a-InGaZnO₄ obtained at a quenching rate of 270 K ps⁻¹, In atom (neighbours O at 2.07, 2.07, 2.07, 2.18 and 2.25 Å; nearest metal Ga at 2.96 Å; 6.23 Å from the defect) at an O vacancy holding one H (charge 0; as H on metal; the missing O was bonded to 2 In and 2 Zn; nearest metals Zn at 1.7 Å, Zn at 1.7 Å, In at 2.7 Å, Ga at 3.0 Å and In at 3.2 Å)
functional: HSE06 on r²SCAN geometries
remark: not checked against measurements; a learned potential made the glass; the structure isn't a minimum in HSE06; it may ionize in a larger cell; this method's Ga and In couplings were 30 to 70% too small in two measured radicals; the isotropic part lacks core polarization; this form is never the stable one in HSE06
¹¹⁵In isotropic hyperfine coupling constant: 70.2 MHz
¹¹⁵In hyperfine coupling tensor principal component (smallest in magnitude): 67.8 MHz
¹¹⁵In hyperfine coupling tensor principal component (intermediate in magnitude): 68.3 MHz
principal value of A(¹¹⁵In) with the largest magnitude: 74.6 MHz